Computed values

At the HSE06 ΔSCF level, an Al atom (bonded to 1 H at 1.69 Å and 4 O at 1.82 to 1.92 Å; bonded to the added H; 0.3 Å into the amorphous Al2O3 from the interface) at an O vacancy with added 2 H (charge +2; 1.8 Å into the amorphous Al2O3 from the interface) in a stack of non-crystalline Al₂O₃ layer over a non-crystalline SiO₂ underlayer (remark: atoms' shifts narrowly missed their lab check; one small model of the interface; includes a wider rearrangement of the stack; the frozen core made Al's shifts 12% off in test molecules) shows an Al 2p core-level shift with respect to the mean binding energy in the interior of a-Al₂O₃ without the defect of 1.65 eV.
According to LAK on r2SCAN geometries, an In atom (bonded to 6 O; 2.97 Å from the defect) at interstitial H (charge +1; as a hydroxyl; nearest metals In at 2.4 Å, Zn at 2.5 Å, In at 2.6 Å, In at 2.7 Å and In at 3.0 Å) in amorphous indium gallium zinc oxide with an atomic ratio of In:Ga:Zn = 5:1:6 (remark: such values missed their lab check, which had only other elements; a learned potential made the glass) has a C_Q(¹¹⁵In) of -137 MHz.
According to optB88-vdW//rev-vdW-DF2, the reaction Ru(Me-amd)2(CO)2* → Ru(Me-amd)(CO)2* + Me-amd* on Ru(0001) precovered with 13.2 Al per nm² (1.59 nm² cell, Me-amd: N,N'-dimethylacetamidinate) (remark: the same calculation in rev-vdW-DF2 missed its lab check on clean surfaces' barriers; the surface itself rearranges; the search may have missed a lower arrangement of the layer; DFT didn't follow the whole path) has a saddle-point energy with respect to the gaseous reactant of -1.75 eV.
According to HSE06 ΔSCF on r2SCAN geometries, the Sr–Ta complex (Sr_Hf–Ta_Hf) in hafnium zirconate [Pc, monoclinic] (polar orthorhombic phase, Hf and Zr in alternate (001) planes, charge -1, atom: Ta with 7 O at 1.86 to 2.25 Å, part of the defect) (remark: such values missed their lab check, which had only other elements; the frozen core may make Ta's shifts 10 to 20% too large) has a Ta 4f core-level binding energy shift relative to substitutional Ta on the Hf site in charge state +1 of -0.46 eV.
According to LC-ωPBE-D3(BJ)/SMD//B3LYP-D4, the aq. reaction forming Si(OH)₄ plus InCl(OH)₂(H₂O) from HCl plus Si(OH)₃(OIn(OH)₂(H₂O)) (undissociated solutes at 1 mol L⁻¹ in pure water, no explicit solvent molecules) (remark: checked against only a few measurements) has a ΔG_rxn at 25 °C of -74.0 kJ/mol.
At the r2SCAN+rVV10 level, a surface Zr atom (bonded to 6 O, and to N of the adsorbate; 1.1 Å below the adsorbate-free surface's top heavy atom) beside the adsorbed product of the step O-H* + Ta(NMe2)5 → O-Ta(NMe2)4* + HNMe2 on hydroxylated monoclinic ZrO2(001), with 7.5 bridging OH per nm² (coverage 0.93 per nm²) (remark: the product may have lower forms) shows a shortest Zr–O bond length of 2.05 Å, a maximum bond distance r_max(Zr–O) of 2.25 Å and a r(Zr_surf–N_ads) of 2.54 Å.
According to HSE, a Ti atom occupying an Al lattice site in aluminium nitride (N↑ − N↓ equivalent to 1 μB at q = 0 and 2 μB at q = -1) has a (−1/0) CTL above the VBM of 4.93 eV and a (−1/0) CTL below the CBM of 0.66 eV.
At the rev-vdW-DF2 level, Cu(CF3C(O)CC(CF3)O)(cod) adsorbed on Al/Cu-terminated θ-CuAl2(101) (cod: 1,5-cyclooctadiene) (remark: some starts fell apart, so it may be short-lived) shows a length of the longest Cu-C bond within the adsorbed species of 2.35 Å, a length of the longest O-C bond within the adsorbed species of 1.47 Å, an internal Cu-O bond length of the adsorbate of 2.21 Å and a length of the longest C-F bond within the adsorbed species of 1.38 Å.
At the HSE level, Zn on Si's site next to interstitial Ni in diamond cubic Si [Fd-3m] (charge -1, spin 1/2, about Cs symmetry, nucleus: Ni with 5 Si at 2.30 to 2.34 Å and 1 Zn at 2.38 Å, part of the defect and with the most spin) (remark: not checked against measurements) shows a ⁶¹Ni quadrupole coupling constant of -15.6 MHz and a η of 0.53.
At the RPBE on r2SCAN geometries level, one impact of a neutral 50 eV Ar atom on Mo(110)-(2×1)-O, 0.5 ML O in threefold hollow sites (incident at 30° from the normal, on a line that passes 0.18 Å from Mo at the top and 1.82 Å from O 1.1 Å above the top, slab at 0 K, at the moment of the greatest force on the projectile) (remark: not checked against measurements; one trajectory, not a mean) shows a potential energy U, with U = 0 for the slab at rest and the projectile infinitely far away of 36.76 eV.
According to rev-vdW-DF2, subsurface interstitial N under the Mo/Si-terminated tetragonal MoSi₂(110) surface (1.9 N nm⁻², minimum-energy subsurface site no deeper than 2.15 Å) (remark: a host atom moved far off its site) has a Δr_max (host atoms) of 1.33 Å and a deformation energy E_def of the host lattice of 1.57 eV.
At the r2SCAN on HSE06 geometries level, Hf on La's site next to a vacancy of La in hexagonal La2O3 [P-3m1] (charge +1, spin 1/2, about C1 symmetry, nucleus: Hf with 6 O at 2.09 to 2.17 Å, part of the defect, 3.99 Å from the atom with the most spin) (remark: a lower, rearranged state exists; the isotropic part lacks core polarization) shows an A_iso(¹⁷⁷Hf) of -0.53 MHz and a ¹⁷⁷Hf anisotropic hyperfine parameter b (A∥ = a + 2b) of 0.03 MHz.